{"formula": "K3ZnH5", "sg": "I4/mcm", "xc": "DD-RSH-CAM with spin-orbit coupling", "calculated energy band gap [eV]": 6.51}